Simulation summary

Formula, System, Method, Remark, Result
polar Pca2₁ ZrO₂ containing Pb on 3.12% of cation sites together with compensating O-site vacancies on 1.56% of O sites, "fully relaxed (zero stress), one Zr₃₁PbO₆₃ SQS realization, single ferroelectric domain, Voigt axes 1 ∥ long lattice vector and 3 ∥ P counted from fluorite", DFT (LDA), not checked against measurements, piezoelectric coefficient e33 -1.72 C/m²; piezoelectric coefficient e31 -1.22 C/m²; piezoelectric coefficient e32 -1.88 C/m²; piezoelectric coefficient e15 -0.17 C/m²; piezoelectric coefficient e24 0.75 C/m²
w-AlN:In with In at 8.33% of cation sites, "stress-free, Al₄₄In₄N₄₈ SQS supercell, one configuration, monodomain", r2SCAN+rVV10, not checked against measurements, "piezoelectric coefficient e33 1.44 C/m²; piezoelectric coefficient e31 -0.60 C/m²; piezoelectric coefficient e15 -0.34 C/m²; piezoelectric stress constant e31,f of a clamped thin film -1.01 C/m²"
FE o-phase HfO₂ (Pca2_1) containing clusters of adjacent substitutional Y atoms (12.5% of cations) and compensating O vacancies (3.12% of O sites), "at zero stress, Hf₂₈Y₄O₆₂ supercell without domain walls, tensor axes: 1 long axis, 3 along P (P = 0 in fluorite)", DFT (r2SCAN), not checked against measurements; functionals disagree widely, piezoelectric coefficient e33 0.52 C/m²
Ti-alloyed polar Pca2₁ ZrO₂ with Ti on 6.25% of cation sites, "film orientation (111), biaxial strain -2%, alloy model: one Zr₃₀Ti₂O₆₄ SQS, domain state: single, tensor axes: 1 = long axis, 3 = P direction from the fluorite reference", r2SCAN+rVV10, not checked against measurements, piezoelectric coefficient e33 -2.28 C/m²; piezoelectric coefficient e31 -1.62 C/m²; piezoelectric coefficient e32 -2.30 C/m²; piezoelectric coefficient e15 -0.26 C/m²; piezoelectric coefficient e24 0.80 C/m²
"AlN (wurtzite), Ca content 4.17% and V content 2.08% of cation sites", "stress-free, Al₄₅Ca₂VN₄₈ SQS supercell, one configuration, monodomain", r2SCAN+rVV10, not checked against measurements, "piezoelectric coefficient e33 1.54 C/m²; piezoelectric coefficient e31 -0.58 C/m²; piezoelectric coefficient e15 -0.31 C/m²; piezoelectric stress constant e31,f of a clamped thin film -1.08 C/m²"
wurtzite Al0.67Sc0.33N with Lu on 12.5% of the cation sites, "stress-free, one quasi-random Al26Sc16Lu6N48 cell, single domain", hybrid DFT (HSE06), not checked against measurements, "piezoelectric coefficient e33 2.95 C/m²; piezoelectric coefficient e31 -0.79 C/m²; piezoelectric coefficient e15 -0.19 C/m²; piezoelectric stress constant e31,f of a clamped thin film -3.08 C/m²"
polar orthorhombic (Pca21) ZrO2 with uncompensated vacancies on 3.12% of the O sites, "(111) film at -2% biaxial strain, Zr32O62 cell, single domain, axis 1 the long one and 3 along the polarization as counted from fluorite", r2SCAN+rVV10, not checked against measurements, piezoelectric coefficient e33 -2.70 C/m²; piezoelectric coefficient e31 -1.20 C/m²; piezoelectric coefficient e32 -2.04 C/m²; piezoelectric coefficient e15 -0.13 C/m²; piezoelectric coefficient e24 0.73 C/m²
polar Pca2₁ ZrO₂ containing Y on 18.8% of cation sites together with compensating O-site vacancies on 4.69% of O sites, "fully relaxed (zero stress), one Zr₂₆Y₆O₆₁ SQS realization, single ferroelectric domain, Voigt axes 1 ∥ long lattice vector and 3 ∥ P counted from fluorite", hybrid DFT (HSE06), not checked against measurements; the polar phase is strongly distorted; a more distorted form of the stress-free polar phase is lower, piezoelectric coefficient e33 0.11 C/m²; piezoelectric coefficient e31 0.40 C/m²; piezoelectric coefficient e32 -0.22 C/m²; piezoelectric coefficient e15 0.17 C/m²; piezoelectric coefficient e24 0.74 C/m²
polar Pca2₁ Hf₀.₇₅Zr₀.₂₅O₂ containing La on 12.5% of cation sites together with compensating O-site vacancies on 3.12% of O sites, "fully relaxed (zero stress), one Hf₂₁Zr₇La₄O₆₂ SQS realization, single ferroelectric domain, Voigt axes 1 ∥ long lattice vector and 3 ∥ P counted from fluorite", DFT (r2SCAN), not checked against measurements; functionals disagree widely, piezoelectric coefficient e33 0.80 C/m²
orthorhombic Pca2_1 HfO₂ with Al and Ge on 12.5% and 6.25% of the cation sites and compensating V_O on 3.12% of the O sites, "fully relaxed (zero stress), one Hf₂₆Al₄Ge₂O₆₂ SQS realization, single ferroelectric domain, Voigt axes 1 ∥ long lattice vector and 3 ∥ P counted from fluorite", DFT (LDA), not checked against measurements; the polar phase is strongly distorted, piezoelectric coefficient e33 -0.85 C/m²; piezoelectric coefficient e31 -0.48 C/m²; piezoelectric coefficient e32 -0.91 C/m²; piezoelectric coefficient e15 0.05 C/m²; piezoelectric coefficient e24 0.69 C/m²
polar Pca2₁ Hf₀.₂₅Zr₀.₇₅O₂ containing Gd on 12.5% of cation sites together with compensating O-site vacancies on 3.12% of O sites, "fully relaxed (zero stress), one Zr₂₁Hf₇Gd₄O₆₂ SQS realization, single ferroelectric domain, Voigt axes 1 ∥ long lattice vector and 3 ∥ P counted from fluorite", DFT-PBEsol, not checked against measurements; the polar phase is strongly distorted; a more distorted form of the stress-free polar phase is lower; linear only in small strains; functionals disagree widely, piezoelectric coefficient e33 -0.79 C/m²
wurtzite GaN with Si on 18.8% of the cation sites and compensating vacancies on 6.25% of the cation sites, "stress-free, one quasi-random Ga36Si9N48 cell, single domain", r2SCAN+rVV10, not checked against measurements, "piezoelectric coefficient e33 0.83 C/m²; piezoelectric coefficient e31 -0.43 C/m²; piezoelectric coefficient e15 -0.30 C/m²; piezoelectric stress constant e31,f of a clamped thin film -0.63 C/m²"
wurtzite GaN with Ca on 16.7% of the cation sites and Hf on 16.7% of the cation sites, "(0001) film at -2% biaxial strain, one quasi-random Ga32Ca8Hf8N48 cell, single domain", DFT (r2SCAN), not checked against measurements, "piezoelectric coefficient e33 0.79 C/m²; piezoelectric coefficient e31 -0.67 C/m²; piezoelectric coefficient e15 -0.42 C/m²; piezoelectric stress constant e31,f of a clamped thin film -1.02 C/m²"
orthorhombic Pca2_1 ZrO₂ with Gd and Ti on 12.5% and 6.25% of the cation sites and compensating V_O on 3.12% of the O sites, "fully relaxed (zero stress), one Zr₂₆Gd₄Ti₂O₆₂ SQS realization, single ferroelectric domain, Voigt axes 1 ∥ long lattice vector and 3 ∥ P counted from fluorite", r2SCAN+rVV10, not checked against measurements; the polar phase is strongly distorted, piezoelectric coefficient e33 -0.67 C/m²; piezoelectric coefficient e31 -0.56 C/m²; piezoelectric coefficient e32 -0.60 C/m²; piezoelectric coefficient e15 0.05 C/m²; piezoelectric coefficient e24 0.77 C/m²
"AlN (wurtzite, overall cation-site occupancy: Mg 12.5%, Zr 12.5%, dopants only in every other basal plane)", "σ = 0, Al₃₆Mg₆Zr₆N₄₈ supercell, monodomain", hybrid DFT (HSE06), not checked against measurements, "piezoelectric coefficient e33 1.80 C/m²; piezoelectric coefficient e31 -0.61 C/m²; piezoelectric coefficient e15 -0.37 C/m²; piezoelectric stress constant e31,f of a clamped thin film -1.36 C/m²"
wurtzite Zn0.67Mg0.33O with Ca on 4.17% of the cation sites, "stress-free, one quasi-random Zn30Mg16Ca2O48 cell, single domain", hybrid DFT (HSE06), not checked against measurements, "piezoelectric coefficient e33 1.40 C/m²; piezoelectric coefficient e31 -0.59 C/m²; piezoelectric coefficient e15 -0.42 C/m²; piezoelectric stress constant e31,f of a clamped thin film -1.35 C/m²"
wurtzite AlN with Sb on 25% of the cation sites, "stress-free, one quasi-random Al36Sb12N48 cell, single domain", DFT-PBEsol, not checked against measurements, "piezoelectric coefficient e33 0.17 C/m²; piezoelectric coefficient e31 0.24 C/m²; piezoelectric coefficient e15 -0.21 C/m²; piezoelectric stress constant e31,f of a clamped thin film 0.18 C/m²"
polar orthorhombic (Pca21) Hf0.5Zr0.5O2 with Y on 6.25% of the cation sites and compensating vacancies on 1.56% of the O sites, "(001) film at -2% biaxial strain, one quasi-random Hf15Zr15Y2O63 cell, single domain, axis 1 the long one and 3 along the polarization as counted from fluorite", r2SCAN+rVV10, not checked against measurements, piezoelectric coefficient e33 -0.91 C/m²; piezoelectric coefficient e31 -0.58 C/m²; piezoelectric coefficient e32 -1.70 C/m²; piezoelectric coefficient e15 0.01 C/m²; piezoelectric coefficient e24 0.78 C/m²
w-Al₀.₆₇Sc₀.₃₃N:La with La at 2.08% of cation sites, "stress-free, Al₃₁Sc₁₆LaN₄₈ SQS supercell, one configuration, monodomain", hybrid DFT (HSE06), not checked against measurements, "piezoelectric coefficient e33 2.56 C/m²; piezoelectric coefficient e31 -0.68 C/m²; piezoelectric coefficient e15 -0.29 C/m²; piezoelectric stress constant e31,f of a clamped thin film -2.30 C/m²"
Hf₀.₅Zr₀.₅O₂ in space group Pca2₁ (No. 29), "film orientation (011), biaxial strain +2%, alloy model: one Hf₁₆Zr₁₆O₆₄ SQS, domain state: single, tensor axes: 1 = long axis, 3 = P direction from the fluorite reference", r2SCAN+rVV10, not checked against measurements, piezoelectric coefficient e33 -1.75 C/m²; piezoelectric coefficient e31 -2.86 C/m²; piezoelectric coefficient e32 -2.06 C/m²; piezoelectric coefficient e15 -0.53 C/m²; piezoelectric coefficient e24 0.60 C/m²
"AlN (wurtzite), Zn content 16.7% and Si content 16.7% of cation sites", "(0001) film, biaxial strain ε = -1%, one Al₃₂Zn₈Si₈N₄₈ quasirandom cell, no domain walls", r2SCAN+rVV10, not checked against measurements, "piezoelectric coefficient e33 1.03 C/m²; piezoelectric coefficient e31 -0.60 C/m²; piezoelectric coefficient e15 -0.38 C/m²; piezoelectric stress constant e31,f of a clamped thin film -0.87 C/m²"
"AlN (wurtzite), Sr content 12.5% and Zr content 12.5% of cation sites", "stress-free, Al₃₆Sr₆Zr₆N₄₈ SQS supercell, one configuration, monodomain", hybrid DFT (HSE06), not checked against measurements, "piezoelectric coefficient e33 1.37 C/m²; piezoelectric coefficient e31 -0.60 C/m²; piezoelectric coefficient e15 -0.33 C/m²; piezoelectric stress constant e31,f of a clamped thin film -1.17 C/m²"
wurtzite GaN doped with Be on 6.25% of cation sites and charge-compensated by vacancies on 2.08% of the N sites, "stress-free, Ga₄₅Be₃N₄₇ SQS supercell, one configuration, monodomain", DFT-PBEsol, not checked against measurements, "piezoelectric coefficient e33 0.76 C/m²; piezoelectric coefficient e31 -0.39 C/m²; piezoelectric coefficient e15 -0.27 C/m²; piezoelectric stress constant e31,f of a clamped thin film -0.58 C/m²"
polar Pca2₁ HfO₂ containing Dy on 18.8% of cation sites together with compensating O-site vacancies on 4.69% of O sites, "fully relaxed (zero stress), one Hf₂₆Dy₆O₆₁ SQS realization, single ferroelectric domain, Voigt axes 1 ∥ long lattice vector and 3 ∥ P counted from fluorite", DFT-PBEsol, not checked against measurements; the polar phase is strongly distorted, piezoelectric coefficient e33 -0.10 C/m²; piezoelectric coefficient e31 0.79 C/m²; piezoelectric coefficient e32 0.11 C/m²; piezoelectric coefficient e15 0.29 C/m²; piezoelectric coefficient e24 0.69 C/m²
wurtzite AlN with Sr on 8.33% of the cation sites and Ti on 8.33% of the cation sites, "stress-free, one quasi-random Al40Sr4Ti4N48 cell, single domain", DFT (LDA), not checked against measurements, "piezoelectric coefficient e33 1.68 C/m²; piezoelectric coefficient e31 -0.55 C/m²; piezoelectric coefficient e15 -0.40 C/m²; piezoelectric stress constant e31,f of a clamped thin film -1.24 C/m²"
"ZrO₂ (polar orthorhombic, No. 29) doped with Sc on 12.5% of cation sites and F on 6.25% of anion sites", "fully relaxed (zero stress), one Zr₂₈Sc₄O₆₀F₄ SQS realization, single ferroelectric domain, Voigt axes 1 ∥ long lattice vector and 3 ∥ P counted from fluorite", DFT-PBEsol, not checked against measurements, piezoelectric coefficient e33 -1.25 C/m²; piezoelectric coefficient e31 -1.42 C/m²; piezoelectric coefficient e32 -1.61 C/m²; piezoelectric coefficient e15 -0.29 C/m²; piezoelectric coefficient e24 0.62 C/m²
w-Al₀.₈₃Sc₀.₁₇N:Lu with Lu at 2.08% of cation sites, "stress-free, Al₃₉Sc₈LuN₄₈ SQS supercell, one configuration, monodomain", DFT (r2SCAN), not checked against measurements, "piezoelectric coefficient e33 1.88 C/m²; piezoelectric coefficient e31 -0.65 C/m²; piezoelectric coefficient e15 -0.29 C/m²; piezoelectric stress constant e31,f of a clamped thin film -1.47 C/m²"
"polar orthorhombic (Pca2_1) Hf₀.₅Zr₀.₅O₂, Sc on 6.25% of cation sites, compensating O vacancies on 1.56% of O sites, uncompensated O vacancies on 1.56% of O sites", "fully relaxed (zero stress), one Hf₁₅Zr₁₅Sc₂O₆₂ SQS realization, single ferroelectric domain, Voigt axes 1 ∥ long lattice vector and 3 ∥ P counted from fluorite", DFT-PBEsol, not checked against measurements, piezoelectric coefficient e33 -1.45 C/m²; piezoelectric coefficient e31 -1.31 C/m²; piezoelectric coefficient e32 -1.47 C/m²; piezoelectric coefficient e15 -0.21 C/m²; piezoelectric coefficient e24 0.64 C/m²
"AlN (wurtzite), Mg content 16.7% and Si content 16.7% of cation sites", "(0001) film, biaxial strain ε = +2%, one Al₃₂Mg₈Si₈N₄₈ quasirandom cell, no domain walls", r2SCAN+rVV10, not checked against measurements, "piezoelectric coefficient e33 1.86 C/m²; piezoelectric coefficient e31 -0.47 C/m²; piezoelectric coefficient e15 -0.17 C/m²; piezoelectric stress constant e31,f of a clamped thin film -1.12 C/m²"
polar orthorhombic (Pca21) HfO2 with N on 3.12% of the anion sites and compensating vacancies on 1.56% of the O sites, "stress-free, Hf32O61N2 cell, single domain, axis 1 the long one and 3 along the polarization as counted from fluorite", DFT (r2SCAN), not checked against measurements, piezoelectric coefficient e33 -0.98 C/m²; piezoelectric coefficient e31 -1.56 C/m²; piezoelectric coefficient e32 -1.28 C/m²; piezoelectric coefficient e15 -0.22 C/m²; piezoelectric coefficient e24 0.61 C/m²
polar orthorhombic (Pca21) HfO2 with Ca on 3.12% of the cation sites and compensating vacancies on 1.56% of the O sites, "(111) film at +2% biaxial strain, one quasi-random Hf31CaO63 cell, single domain, axis 1 the long one and 3 along the polarization as counted from fluorite", DFT-PBEsol, not checked against measurements, piezoelectric coefficient e33 -1.18 C/m²; piezoelectric coefficient e31 -2.05 C/m²; piezoelectric coefficient e32 -1.53 C/m²; piezoelectric coefficient e15 -0.37 C/m²; piezoelectric coefficient e24 0.63 C/m²
Hf-doped wurtzite Al₀.₇₅Sc₀.₂₅N with Hf on 6.25% of cation sites and charge-compensating vacancies on 2.08% of cation sites, "(0001) film, biaxial strain ε = 0%, one Al₃₂Sc₁₂Hf₃N₄₈ quasirandom cell, no domain walls", DFT-PBEsol, not checked against measurements, "piezoelectric coefficient e33 2.93 C/m²; piezoelectric coefficient e31 -0.71 C/m²; piezoelectric coefficient e15 -0.22 C/m²; piezoelectric stress constant e31,f of a clamped thin film -2.64 C/m²"